Task: estimate the DFT (LDA) result for GeSiN2O (Cm) (-1.5% biaxial strain in the (001) plane, other dimensions held).
Answer: me* 0.46 m_0

Q: What does DFT-PBEsol give for W₂MoO₉ (Cmmm) (+2.4% strain along the [010] axis, no transverse cell relaxation) (remark: doubtful: the gap is so narrow that the bands may be inverted)?
A: The me* is 0.22 m_0.